When Ir5Ru in Cmmm, no. 65 is calculated with r2SCAN, the absorption cross section per unit volume of a small sphere in water from 400 to 700 nm is 6.8 μm²/μm³ and the absorption cross section per unit volume of a small sphere in water from 700 to 1350 nm is 1.9 μm²/μm³.

We ran r2SCAN on Zn8Cu4Ca in I4/mmm, no. 139 and found that its absorption cross section per unit volume of a small sphere in water from 400 to 700 nm is 18 μm²/μm³ and its absorption cross section per unit volume of a small sphere in water from 700 to 1350 nm is 2.2 μm²/μm³.

We ran r2SCAN on CuSb2S4 in Fd-3m and found that its absorption cross section per unit volume of a small sphere in water from 400 to 700 nm is 6.3 μm²/μm³ and its absorption cross section per unit volume of a small sphere in water from 700 to 1350 nm is 2.9 μm²/μm³.

When Ga12PdEr4 in Im-3m, no. 229 is calculated with r2SCAN, the absorption cross section per unit volume of a small sphere in water from 400 to 700 nm is 11 μm²/μm³ and the absorption cross section per unit volume of a small sphere in water from 700 to 1350 nm is 3.5 μm²/μm³.

When Sr2Ca2Ga3 in C2/m is calculated with r2SCAN, the absorption cross section per unit volume of a small sphere in water from 400 to 700 nm is 33 μm²/μm³ and the absorption cross section per unit volume of a small sphere in water from 700 to 1350 nm is 6.4 μm²/μm³.

When NbZn7 in Fm-3m is calculated with r2SCAN, the absorption cross section per unit volume of a small sphere in water from 400 to 700 nm is 9.7 μm²/μm³ and the absorption cross section per unit volume of a small sphere in water from 700 to 1350 nm is 6.6 μm²/μm³.

We ran r2SCAN on AlZn2La2 in Cmmm, no. 65 and found that its absorption cross section per unit volume of a small sphere in water from 400 to 700 nm is 19 μm²/μm³ and its absorption cross section per unit volume of a small sphere in water from 700 to 1350 nm is 5.2 μm²/μm³.

We ran r2SCAN on La2Cu3ZnGa4 in P-4m2 and found that its absorption cross section per unit volume of a small sphere in water from 400 to 700 nm is 20 μm²/μm³ and its absorption cross section per unit volume of a small sphere in water from 700 to 1350 nm is 6.2 μm²/μm³.